Simulation summary

crystal & symmetry & case & method & remark & result \\
\hline
Ta$_4$Cr$_9$ & R-3m, #166 & - & PBEsol & - & density of states within about 0.4 eV of the Fermi level 0.897 states/eV per atom \\
Zr$_2$Ir$_3$In$_2$ & R-3m, #166 & - & HSE06 & - & density of states within about 0.4 eV of the Fermi level 0.229 states/eV per atom \\
La$_6$RhSn$_2$ & P31m, #157 & neutral La vacancy (12-fold site), supercell size: 27 atoms & r2SCAN & - & density of states within about 0.4 eV of the Fermi level 1.001 states/eV per atom \\
CaFePC & P4/nmm, #129 & - & r2SCAN+rVV10 & - & density of states within about 0.4 eV of the Fermi level 0.417 states/eV per atom; spin polarisation near the Fermi level -36.89 %; largest spin moment on one atom 1.962 μB \\
Ti$_3$RhZn$_2$ & P4mm, #99 & Cd dopant on a Zn site (next to 1 Rh, 9 Ti and 4 Zn), 1 out of 8 & r2SCAN & - & density of states within about 0.4 eV of the Fermi level 0.687 states/eV per atom \\
Mn$_2$PtNi$_3$ & P2/m, #10 & - & r2SCAN & - & density of states within about 0.4 eV of the Fermi level 0.702 states/eV per atom; spin polarisation near the Fermi level -14.91 %; largest spin moment on one atom 3.776 μB \\
Sc$_5$PS$_4$ & Immm, #71 & neutral interstitial S, supercell size: 30 atoms & HSE06 & - & density of states within about 0.4 eV of the Fermi level 0.348 states/eV per atom \\
Ba$_4$SrGaAl$_5$ & P-6m2, #187 & neutral Ba vacancy (16-fold site), supercell size: 44 atoms & r2SCAN & - & density of states within about 0.4 eV of the Fermi level 0.644 states/eV per atom \\
Zr$_6$Ti$_{12}$O & R-3m, #166 & - & r2SCAN & - & density of states within about 0.4 eV of the Fermi level 1.067 states/eV per atom \\
gamma-MoC & P-6m2 & - & BLYP & - & density of states within about 0.4 eV of the Fermi level 0.238 states/eV per atom \\
Ge$_3$Bi$_2$Te$_6$ & Cm, #8 & - & rVV10 & - & density of states within about 0.4 eV of the Fermi level 0.270 states/eV per atom \\
In$_{15}$GeN$_{12}$As$_4$ & Fmm2, #42 & - & r2SCAN & - & density of states within about 0.4 eV of the Fermi level 0.077 states/eV per atom \\
HfPdTe4 & P-3m1 & Cl substituting for Te (next to 3 Pd), 1 in 16 & OFR2 & - & density of states within about 0.4 eV of the Fermi level 0.387 states/eV per atom \\
CaScSb & P4/nmm & neutral Xe interstitial, 24-atom cell & HSE06 & - & density of states within about 0.4 eV of the Fermi level 0.518 states/eV per atom \\
NiCu$_3$Al$_2$ & P3m1, #156 & - & r2SCAN+rVV10 & doubtful: a missing or small moment may come from starting with too little spin, or none & density of states within about 0.4 eV of the Fermi level 0.494 states/eV per atom \\
CoAg & P-3m1, #164 & Cd dopant on an Ag site, 1 out of 18 & r2SCAN & doubtful: the cells may differ in a second way, such as a distortion that only some of them made, so their differences needn't come from the stated change & density of states within about 0.4 eV of the Fermi level 0.618 states/eV per atom; spin polarisation near the Fermi level -56.15 %; net spin moment of the cell 33.61 μB; largest spin moment on one atom 2.074 μB \\
TiNbAlC & P-3m1 & - & PBEsol & - & density of states within about 0.4 eV of the Fermi level 0.347 states/eV per atom \\
PtAu$_3$ & Pmm2, #25 & neutral Au vacancy (site 3 of 3), supercell size: 32 atoms & r2SCAN & - & density of states within about 0.4 eV of the Fermi level 0.422 states/eV per atom \\
Pt$_3$In$_4$ & R-3m, #166 & Ga dopant on an In site (7-fold site), 1 out of 16 & r2SCAN & - & density of states within about 0.4 eV of the Fermi level 0.389 states/eV per atom \\
Ti$_2$TaAl$_3$ & Cmmm, #65 & neutral Ti vacancy, supercell size: 36 atoms & PBEsol & - & density of states within about 0.4 eV of the Fermi level 0.724 states/eV per atom \\
Ti$_3$NbRu$_4$ & P4/mmm, #123 & neutral B interstitial, supercell size: 32 atoms & BLYP & - & density of states within about 0.4 eV of the Fermi level 0.487 states/eV per atom \\
B2 PdAl & - & Pt dopant on a Pd site, 1 out of 16 & HSE06 & - & density of states within about 0.4 eV of the Fermi level 0.283 states/eV per atom \\
Au$_5$Ag$_5$Al$_2$ & C2/m, #12 & - & HSE06 & - & density of states within about 0.4 eV of the Fermi level 0.251 states/eV per atom \\
TiNb$_2$Ga$_4$ & I4/mmm, #139 & neutral Ga vacancy, supercell size: 28 atoms & r2SCAN+SOC & - & density of states within about 0.4 eV of the Fermi level 0.491 states/eV per atom \\
Mg5Pd & P4/mmm & neutral Mg vacancy (site 2 of 3), 24-atom cell & r2SCAN+SOC & - & density of states within about 0.4 eV of the Fermi level 0.351 states/eV per atom \\
alpha-iron disilicide & - & - & r2SCAN+SOC & - & density of states within about 0.4 eV of the Fermi level 0.383 states/eV per atom \\
Ti4Nb4Zn & I4/mmm & neutral Zn-on-Nb antisite, 27-atom cell & r2SCAN+D3(BJ) & - & density of states within about 0.4 eV of the Fermi level 1.093 states/eV per atom \\
Rh$_3$Cu & C2/m, #12 & - & PBEsol & - & density of states within about 0.4 eV of the Fermi level 1.457 states/eV per atom \\
Fe$_7$Pt$_3$Ni$_2$ & P2/m, #10 & neutral Ni vacancy, supercell size: 24 atoms & PBEsol & - & density of states within about 0.4 eV of the Fermi level 1.039 states/eV per atom; spin polarisation near the Fermi level -36.09 %; net spin moment of the cell 41.79 μB; largest spin moment on one atom 2.768 μB \\
CaAu$_2$In$_2$ & P-1, #2 & - & r2SCAN-L & - & density of states within about 0.4 eV of the Fermi level 0.320 states/eV per atom \\
ZrIn3 & I4/mmm & neutral In vacancy (site 1 of 2), 36-atom cell & HISS & - & density of states within about 0.4 eV of the Fermi level 0.362 states/eV per atom \\
ordered W$_{0.5}$Mo$_{0.5}$ & R3, #146 & neutral Mo vacancy (12-fold site), supercell size: 32 atoms & r2SCAN & - & density of states within about 0.4 eV of the Fermi level 0.552 states/eV per atom \\